Computed values

With r2SCAN+D3(BJ), we obtain for rhombohedral MgBi$_2$Te$_4$ (magnesium bismuth telluride) (R-3m) (strained +1.2% in shear between [0001] and [1-100]) a lowest zone-center optical phonon frequency (negative if imaginary) of 27.75 cm-1.

With HSE06+D3, we obtain for ScSeF (C2/m) a lowest zone-center optical phonon frequency (negative if imaginary) of 88.00 cm-1.

With DFT (PBEsol), we obtain for Cd3ZnSe4 (P-4m2) a lowest zone-center optical phonon frequency (negative if imaginary) of 38.38 cm-1.

With DFT (PBEsol), we obtain for hexagonal MgCN$_2$ (magnesium cyanamide) (P6$_3$/mmc) (strained +2.25% in shear between [1-100] and [0001]) a lowest zone-center optical phonon frequency (negative if imaginary) of 33.71 cm-1, an average ε$_∞$ of 3.422 and a directionally averaged long-wavelength refractive index of 1.850.

With PET-OMat-S (machine-learned potential), we obtain for orthorhombic LaCuSnS$_3$ (lanthanum copper tin sulfide) (Ama2) a lowest zone-center optical phonon frequency (negative if imaginary) of 36.40 cm-1.

Calculations on trigonal Hf$_2$TiSnC$_4$ (hafnium titanium tin carbide) (P3m1) with DFT (r2SCAN) yield a lowest zone-center optical phonon frequency (negative if imaginary) of 68.19 cm-1, a direction-averaged lattice contribution to the thermal conductivity at 300 K of 41.97 W/(m·K), a κ$_L$ perpendicular to c at 300 K of 53.85 W/(m·K), a phonon thermal conductivity along the c-axis at 300 K of 18.22 W/(m·K) and a direction-averaged lattice contribution to the thermal conductivity at 300 K with every element isotopically pure of 46.72 W/(m·K).

Calculations on trigonal SrRuTeO$_6$ (P312) (under 10 GPa) with DFT (r2SCAN) yield a lowest zone-center optical phonon frequency (negative if imaginary) of 122.3 cm-1.

With DFT (PBEsol), we obtain for rhombohedral Y$_2$Sc$_3$In$_2$N$_7$ (yttrium scandium indium nitride) (R3m) (-3% biaxial strain parallel to (0001)) a lowest zone-center optical phonon frequency (negative if imaginary) of 64.64 cm-1.

Calculations on rhombohedral CaZrN$_2$ (calcium zirconium nitride) (R-3m) with DFT (r2SCAN) yield a lowest zone-center optical phonon frequency (negative if imaginary) of 132.5 cm-1.

With hybrid DFT (HSE06), we obtain for orthorhombic Pb$_3$HgSeTe$_3$ (Amm2) a lowest zone-center optical phonon frequency (negative if imaginary) of 26.96 cm-1.

With DFT (r2SCAN), we obtain for tetragonal V$_2$Ir$_3$Ga intermetallic (P4/mmm) a lowest zone-center optical phonon frequency (negative if imaginary) of 68.51 cm-1.

With DFT (r2SCAN), we obtain for rhombohedral ScAuF$_6$ (scandium gold fluoride) (R-3) a lowest zone-center optical phonon frequency (negative if imaginary) of -304.6 cm-1.

With DFT (r2SCAN), we obtain for orthorhombic ZnPt$_2$In intermetallic (Pmm2) a lowest zone-center optical phonon frequency (negative if imaginary) of 44.11 cm-1.

With HISS, we obtain for tetragonal LiTi$_2$Ir$_3$ intermetallic (P4/mmm) a lowest zone-center optical phonon frequency (negative if imaginary) of 105.6 cm-1.

With optPBE-vdW, we obtain for tetragonal CaMgPt$_2$Al intermetallic (I-4m2) a lowest zone-center optical phonon frequency (negative if imaginary) of 90.02 cm-1.

Calculations on orthorhombic PtNO$_2$F$_6$ (Cmmm) with HSE06+D3(BJ) (remark: doubtful: it relaxed to a cell whose proportions differ from the given one's by over 8%) yield a lowest zone-center optical phonon frequency (negative if imaginary) of -553.4 cm-1.

With DFT (r2SCAN), we obtain for tetragonal Ga$_3$P$_2$Sb (I-4m2) (+0.8% biaxial strain parallel to (001)) (remark: doubtful: the differences between the cells may be largely numerical noise or rounding) a lowest zone-center optical phonon frequency (negative if imaginary) of 68.12 cm-1.

Calculations on hexagonal vanadium disilicide (strained +0.75% in shear between [11-20] and [1-100]) with SevenNet-l3i5 (machine-learned potential) yield a lowest zone-center optical phonon frequency (negative if imaginary) of 122.0 cm-1.

With DFT (PBEsol), we obtain for cubic SrScIr$_4$ intermetallic (F-43m) (fixed SrYIr$_4$ cell) a lowest zone-center optical phonon frequency (negative if imaginary) of 51.86 cm-1.

Calculations on orthorhombic Hg$_2$ZnSeTe$_2$ (Imm2) (under 3 GPa) with Stillinger-Weber (force field) yield a lowest zone-center optical phonon frequency (negative if imaginary) of 46.38 cm-1.

With SOGGA, we obtain for cubic ordered Sn$_{0.625}$Si$_{0.375}$ (P-43m) a lowest zone-center optical phonon frequency (negative if imaginary) of 45.00 cm-1.

With DFT (PBEsol), we obtain for tetragonal CaTiNiAs$_2$ (calcium titanium nickel arsenide) (I-4m2) a lowest zone-center optical phonon frequency (negative if imaginary) of 101.5 cm-1.

Calculations on tetragonal Ag$_2$Ni$_3$Zn intermetallic (P4/mmm) with PET-OMat-S (machine-learned potential) yield a lowest zone-center optical phonon frequency (negative if imaginary) of 90.68 cm-1.

Calculations on hexagonal CuAu intermetallic (P6/mmm) with DFT (PBEsol) yield a lowest zone-center optical phonon frequency (negative if imaginary) of -49.73 cm-1.

With SevenNet-l3i5 (machine-learned potential), we obtain for orthorhombic Al$_2$TaAsO$_8$ (Cmmm) a lowest zone-center optical phonon frequency (negative if imaginary) of 88.49 cm-1.

Calculations on rhombohedral Cd$_3$BeSeTe$_3$ (R3m) with DFT (PBEsol) yield a lowest zone-center optical phonon frequency (negative if imaginary) of 23.13 cm-1.

With PET-OMAD-S (machine-learned potential), we obtain for WC-type zirconium monosulfide ((10-10)-plane biaxial strain: +2%, cell clamped out of plane) a lowest zone-center optical phonon frequency (negative if imaginary) of 291.5 cm-1.

With DFT (PBEsol), we obtain for hexagonal YAu$_5$ intermetallic (P6/mmm) a lowest zone-center optical phonon frequency (negative if imaginary) of -41.69 cm-1.

With DFT (PBEsol), we obtain for orthorhombic PbSi$_3$CGe$_3$ (Amm2) (+0.75% biaxial strain parallel to (010)) a lowest zone-center optical phonon frequency (negative if imaginary) of 39.22 cm-1.

With DFT (PBEsol), we obtain for trigonal TlCdBiCl$_6$ (thallium cadmium bismuth chloride) (P312) a lowest zone-center optical phonon frequency (negative if imaginary) of 27.09 cm-1, an average ε$_∞$ of 3.748, a directionally averaged long-wavelength refractive index of 1.936 and a birefringence (n$_e$ − n$_o$) of -0.089.

Calculations on Sr2NbO4 (I4/mmm) (+2% uniaxial strain along [110], other dimensions held) with MACE-MPA-0 (machine-learned potential) yield a lowest zone-center optical phonon frequency (negative if imaginary) of 36.24 cm-1.

Calculations on rhombohedral MnCo$_3$ intermetallic (R-3m) with hybrid DFT (HSE06) yield a lowest zone-center optical phonon frequency (negative if imaginary) of 110.6 cm-1.